DFT results

CH₃CH₂CH₂(ads) → CH₃CHCH₂(ads) + H(ads) on the Pt(111) surface; harmonic transition-state theory on r²SCAN+rVV10//rev-vdW-DF2 (remark: the same calculation in rev-vdW-DF2 missed its lab check on barriers); 200 °C forward rate constant, log10(k/s⁻¹) 8.3; 300 °C forward rate constant, log10(k/s⁻¹) 9.1; 400 °C forward rate constant, log10(k/s⁻¹) 9.7; log10 kb (s⁻¹ per site, unit coverages) at 300 °C 4.1
calcium fluoride (CaF₂) (Fm3̄m, #225), substitutional La impurity at the Ca site next to a substitutional O impurity at the F site, charge-state-specific ground-state geometry; HSE06 hybrid DFT (remark: not checked against measurements); relaxation volume at charge +1, Fermi level at the top of the valence band 12.1 Å³; relaxation volume ΔV_rel of the +1 charge state, Fermi energy at the conduction band edge 24.3 Å³
amorphous phase of In-Ga-Zn-O with 4:1:1 cation stoichiometry, In atom (neighbours O at 2.13, 2.15, 2.16, 2.16 and 2.22 Å; H at 2.01 Å; nearest metal In at 3.19 Å; 2.01 Å from the defect) at an O vacancy holding one H (charge -1; as H on metal; the missing O was bonded to 3 In; nearest metals In at 2.0 Å, In at 2.1 Å, In at 2.3 Å, In at 3.1 Å and In at 3.3 Å); HSE06 ΔSCF on r²SCAN geometries (remark: not checked against measurements; a learned potential made the glass; metals trap two of the electrons, and in HSE06 such forms are almost never as stable as charge +1; includes a lasting rearrangement of the glass; without the cell's charged background, about 0.2 eV higher per unit of positive charge); ΔEB(In 3d) with respect to the pristine-film In average -0.03 eV
3-atom Al nanocluster on β-Si₃N₄(101̄0) whose surface holds 4.5 NH₂ and 4.5 NH per nm², lowest-energy geometry found, no chemical reaction with the support; DFT (PBEsol) (remark: the same calculation in r2SCAN+rVV10 missed its lab check; the flat form isn't level); formation energy per atom with respect to bulk metal 1.55 eV; mean adsorption energy per atom relative to free atoms (positive = exothermic) 2.26 eV
Mg-doped Σ9 (114)[11̄0] symmetric tilt grain boundary of fcc Ir, most energetically favourable site, 1 impurity atom per 1.25 nm²; r2SCAN meta-GGA; shortest Mg–Ir interatomic distance involving the solute 2.67 angstrom; QTAIM charge of the Mg solute 1.66 e; Voronoi volume of the Mg solute 16.5 Å³
6L WSe₂ stacked AbA CaC AbA CaC AbA BcB, stacking sequence read from the bottom up, capital letters denote anions; HSE06 on r²SCAN+rVV10 geometries (remark: not checked against measurements); CBM weight on layer 5 from the bottom 14 %; CBM weight on layer 6 from the bottom 3 %
tetragonal HfO₂:Ca,W (P42/nmc, 6.25% Ca and 6.25% W relative to all cations), 0 GPa, Hf₂₈Ca₂W₂O₆₄ quasirandom supercell, single configuration; r2SCAN meta-GGA (remark: not checked against measurements; the tetragonal cell is distorted, and is tetragonal only on average); ⟨ε∞⟩ 4.70
gas-phase dissociative ionization e⁻ + WO2(NEt2)2 → WO2(NEt2)⁺ (rearranged) + NEt2 + 2 e⁻; PBE0-D3(BJ)//ωB97X-D3(BJ) (remark: not checked against measurements); thermodynamic energy threshold E_thr at 0 K 11.65 eV
hexagonal La2O3 (P-3m1), N on O's site next to N on O's site, charge +1, spin 1/2, on the O site with 6 La at a mean 2.73 Å and the O site with 4 La at a mean 2.39 Å, about Cs symmetry, nucleus: N with 1 N at 1.36 Å and 3 La at 2.34 to 2.50 Å, part of the defect, 1.36 Å from the atom with the most spin; HSE06 hybrid DFT (remark: this charge is never the stable one); l = 1 component of the spin population in the atom's PAW sphere 0.233 electrons
amorphous InGaZnO4 of low density (5.53 g/cm³), In atom (bonded to 5 O; 3.66 Å from the defect) at an O vacancy with one H 4.3 Å away (charge +1; as H on metal; the missing O was bonded to 3 Ga and 1 Zn; the metals nearest to the vacant site are Ga at 2.1 Å, Zn at 2.2 Å, Ga at 2.4 Å, Ga at 2.5 Å and Ga at 3.1 Å); HSE06 on r²SCAN geometries (remark: such values missed their lab check, which had only other elements; a learned potential made the glass; the structure isn't a minimum in HSE06); C_Q(¹¹⁵In) 346 MHz
silicon carbide (SiC) (P6₃mc, #186), decohesion between adjacent (0001) planes, wz, cut across a 1.90 Å interplanar spacing, Si/C terminations on opposite sides; r²SCAN+rVV10 on r²SCAN geometries (remark: not checked against measurements; may depend on the slab's thickness); relaxed work of separation W_sep in the 1×1 surface cell (both surfaces combined) 7.53 J/m2; rigid W_sep (both faces together, unrelaxed) 8.03 J/m2
non-crystalline In-Zn oxide of metal composition In:Zn = 1:3, O atom (neighbours Zn at 1.94 Å (which has 4 O), Zn at 1.96 Å (4 O), Zn at 2.01 Å (4 O), Zn at 2.01 Å (3 O); 2.4 Å from the defect) at an O vacancy (charge 0; the missing O was bonded to 2 In and 1 Zn; nearest metals Zn at 1.2 Å, In at 1.9 Å, In at 2.1 Å, Zn at 3.2 Å and Zn at 3.4 Å), spectral broadening 1 eV, measured ZnO peak used as the energy calibration standard; LAK with a full core hole on r²SCAN geometries (remark: such values missed their lab check; a learned potential made the glass); O K-edge onset energy (σ = 0.25 Mb) 532.10 eV; center of mass of the O K-edge XAS spectrum between 528 and 548 eV 538.81 eV; O K-edge XANES peak energy (peak 1 of 4) 534.4 eV; O K-edge absorption peak energy (2nd of 4 peaks) 537.5 eV; energy of the 3rd of 4 peaks in the O K-edge XAS spectrum 543.5 eV; O K-edge XANES peak energy (peak 4 of 4) 546.5 eV
gas-phase dissociation CoCp(C2Me2)(CO)⁻ (rearranged) → CoCp(CO)⁻ + MeC≡CMe, C2Me2: 2-butyne; ωB97M-V//ωB97X-D3(BJ) (remark: not checked against measurements; the double hybrid and the other functionals disagree; spin-contaminated); D(0 K) 0.83 eV
α-cristobalite SiO₂(101) surface with 4.9 single silanol groups/nm², reaction O-H* + SnCl4 → O-SnCl3* + HCl (first ligand exchange), periodic cell with a 1.63 nm² cross section; HSE06-D3(BJ)//r²SCAN+rVV10 (remark: not checked against measurements); E(pre-reaction complex) − E(surface) − E(gas-phase reactant) -0.69 eV; energy of reaction ΔEr (reactants and products both separated) 0.17 eV; ΔE from infinitely separated reactants to infinitely separated products for the best of the sites tested 0.18 eV; energy of reaction with all products still adsorbed, relative to the isolated reactants -0.23 eV; desorption energy of the gas-phase product 0.40 eV
amorphous phase of In-Ga-Zn-O with 2:1:2 cation stoichiometry, In atom (with a share of the trapped electrons; neighbours O at 2.21, 2.22, 2.34 and 2.64 Å; nearest metal Ga at 3.09 Å; 1.89 Å from the defect) at an O vacancy (charge 0; the missing O was bonded to 2 In and 1 Zn; nearest metals In at 1.9 Å, Zn at 2.3 Å, Zn at 2.6 Å, In at 2.7 Å and Zn at 3.2 Å); r²SCAN ΔSCF (remark: not checked against measurements; a learned potential made the glass; it may ionize in a larger cell); ΔEB(In 3d) with respect to the pristine-film In average -0.72 eV
non-defective Hf-O bond near the HfO₂-on-Ge(001) interface, 1.8 Å into the amorphous HfO2 from interface 1, the upper (001) face of Ge against HfO2, total charge 0, reaction: among the atoms of Hf-O + H2O, a step that breaks Ge-Ge, O-Hf, O-Hf, Hf-O and O-H and forms Ge-O, Hf-O, Hf-O and O-H; r²SCAN+rVV10 (remark: one path at one site in one model; an end point may not be fully relaxed; the path dips below its start; not checked against measurements); reaction energy -0.86 eV
interstitial H near the interface of SiO₂ on Si₀.₅Ge₀.₅(001) strained to Si, amorphous SiO₂ layer, 1.1 Å away from interface 2, bonded to 1 oxygen when the charge is +1 and to 1 silicon when it is -1; HSE06 hybrid DFT (remark: one site in one model; shallow levels aren't counted; its rebonding leaves an atom further out short of a bond); stable charge state at the VBM of Si₀.₅Ge₀.₅ 1 e; stable charge q at the Si₀.₅Ge₀.₅ conduction-band edge Fermi level position -1 e
bare Mo(110), C atom (bonded to 2 H, N and C; one of 4 alike) of intact adsorbed Hf(NEtMe)4, coverage 0.65 per nm²; r²SCAN+rVV10; shortest C–H bond length 1.09 angstrom; longest C–H bond length 1.12 angstrom; carbon–nitrogen bond length 1.47 angstrom; C–C bond length 1.53 angstrom; height z (z = 0 at the top heavy atom of the adsorbate-free surface) 2.8 angstrom
substitutional Cl on the Cu sublattice at the (211) twin boundary in θ-CuAl₂, substituted for the most compressed Cu atom, one solute atom per 0.74 nm² of grain boundary; r2SCAN meta-GGA (remark: not checked against measurements; may depend strongly on the coverage); segregation energy from its most stable form, off the lattice sites beside an empty Cu site, in bulk CuAl2 (negative if bound) 0.02 eV
bare Al(111), surface Al atom (bonded to 6 Al, and to W of the adsorbate; level with the adsorbate-free surface's top heavy atom) beside the adsorbed product of the step WCl4* → WCl3* + Cl* (earlier: WCl5 dissociates at its bond to Cl), coverage 0.91 per nm²; PBEsol ΔSCF on r²SCAN+rVV10 geometries (remark: its lab check passed, but had no case like this; the product may have lower forms); BE(Al 2p3/2) relative to the Fermi edge with single-line experimental calibration 72.50 eV; binding energy offset of the aluminum 2p3/2 photoemission peak from the substrate's own peak -0.14 eV
aluminum nitride (AlN), substitutional B impurity at the Al site next to a substitutional Zr impurity at the Al site, charge -1, spin 1, about Cs symmetry, nucleus: N with 1 B at 1.45 Å, 2 Al at 1.91 Å and 1 Zr at 2.13 Å, 2.13 Å from the atom with the most spin; DD-PBE0 on HSE06 geometries (remark: sensitive to the k-mesh); ¹⁴N Fermi contact hyperfine constant 9.68 MHz; nitrogen-14 anisotropic hyperfine parameter (A∥ − a)/2 1.22 MHz; net unpaired spin inside the atomic Voronoi polyhedron 0.080 electrons
tantalum mononitride (TaN) (P6̄m2, #187), Cl bound to the Ta vacancy; RPBE on rescaled r²SCAN geometries (remark: not checked against measurements; the small cell strains the interstitial, raising its energy); log10 of the vacancy concentration per host atom required to trap 50% of the Cl at 100 °C -73.6; log10 of the vacancy concentration per host atom required to trap 50% of the Cl at 400 °C -41.0; log10 of the vacancy concentration per host atom required to trap 50% of the Cl at 800 °C -25.8
nitrogen interstitial in the subsurface region of TaSi₂(101̄2) (Si-terminated), nitrogen overlayer of 9.8 atoms/nm² (10 per cell), most loosely bound atom at its most stable interstitial site 2.15–4.3 Å deep, others left adsorbed; rev-vdW-DF2 (remark: the layer reconstructs the surface, and other reconstructions may be lower); height of the nitrogen atom over the uppermost atoms of the pristine surface -2.35 angstrom; shortest N–Si distance 1.76 angstrom; shortest N–Ta distance 2.01 angstrom; distance from N to its nearest N neighbor in the adlayer 2.84 angstrom; atoms-in-molecules (AIM) charge of nitrogen -1.90 e
B substituting for W in amorphous Ta₄₀W₃₅Si₂₅, sample mean, one value per site; r2SCAN meta-GGA (remark: not checked against measurements; a learned potential made the glass; only 1 site gave a value; sites were chosen for an easy hop of the host's atom); solute–vacancy binding energy for an adjacent W vacancy (positive = attraction) 0.61 eV; ΔQ relative to W self-diffusion (ΔEm − Eb, vacancy mechanism, Eb > 0 for attraction) -1.91 eV
P_S in freestanding 1L MoS₂ (2H phase, biaxial strain ε = −2%); rev-vdW-DF2 (remark: a lower bound, as the guest's own compounds aren't counted; not checked against measurements); formation energy for q = 0, Mo-rich, with μ_P set by black P 0.73 eV; formation energy for q = 0, S-rich, with μ_P set by black P 2.05 eV
freestanding Hf₀.₅Zr₀.₅O₂ membrane with (001) faces and 6 cation layers, derived from the polar oIII polymorph (Pca2_1), polar axis along c, alternating Hf and Zr planes, 1 NH₂⁻ adsorbed on the positive surface and 1 H⁺ on the negative surface per 26 Å² cell; r²SCAN on r²SCAN+rVV10 geometries (remark: not checked against measurements; rough, as the bare film leaves this phase); reaction energy ΔE per +/− charge pair deposited on the surfaces of the adsorbate-free slab, with NH₃ as reactant (negative if downhill) -0.046 eV
amorphous In-Ga-Zn oxide (In:Ga:Zn = 1:4:1), Ga atom (bonded to 5 O; 3.98 Å from the defect) at an O vacancy holding one H (charge -1; as H on metal; the missing O was bonded to 2 Ga and 1 Zn; nearest metals Ga at 1.5 Å, Ga at 1.5 Å, Zn at 2.1 Å, Zn at 3.5 Å and Zn at 3.6 Å); r2SCAN meta-GGA (remark: not checked against measurements; a learned potential made the glass; metals trap two of the electrons, and in HSE06 such forms are almost never as stable as charge +1; without the cell's charged background, about 0.2 eV higher per unit of positive charge; with the core hole its sign may differ); initial-state contribution to the Ga 1s binding energy shift from the average over Ga atoms in the defect-free film 0.41 eV; initial-state Ga 1s core-level binding energy shift relative to the same atom in the defect-free structure 0.04 eV
zinc blende Zn₀.₆₇Mg₀.₃₃O doped with 16.7% Ca on the cation sites, 0 GPa, Zn₂₄Mg₁₆Ca₈O₄₈ quasirandom supercell, single configuration; HSE06 on r²SCAN+rVV10 geometries (remark: this method missed its lab check); computed band gap Eg (counting any defect levels) 3.53 eV
La-substituted beta-Ga₂O₃ (C2/m, Ga-site fraction 1.67%, dopant concentration 6.3×10²⁰ cm⁻³), ordered array of neutral impurities, 6 nearest-neighbor O, pure host's r2SCAN lattice, spin-orbit coupling neglected; LAK on r²SCAN geometries (remark: not checked against measurements); computed mean in-gap impurity-band position ⟨EIB⟩ − E_VBM 0.08 eV; computed in-gap impurity band minimum (energy above the VBM) 0.07 eV; computed in-gap impurity band top (VBM = 0) 0.10 eV; filling factor of the impurity band within the energy gap 100 %; La site-projected character of the impurity band (IB) within the bandgap 6 %; contribution of the atoms neighboring La to the in-gap impurity band 45 %
gas-phase dissociation Mn(OH)(acac)⁻ → Mn(OH) + acac⁻, acac: acetylacetonato; ωB97M-V//ωB97X-D3(BJ) (remark: not checked against measurements; spin-contaminated); D(0 K) 2.17 eV
HfF4(100) with one added HfF4 unit, reaction HfBr3* + F* + HBr(g) → HfBr4* + HF(g) at the added Hf atom (originally bonded to 6 F), 1.52 nm² cell; r²SCAN+rVV10 (remark: not checked against measurements; a state may be metastable); ΔE_rxn for the ligand-uptake step 0.58 eV
AlH3(N(CH3)3) adsorbed on Al/Co-terminated CoAl(110) precovered with 3.3 CH2CHCH2 per nm², 0.91 nm² cell; rev-vdW-DF2 (remark: this method missed its lab check on clean surfaces); adsorption energy (negative values indicate binding) -2.75 eV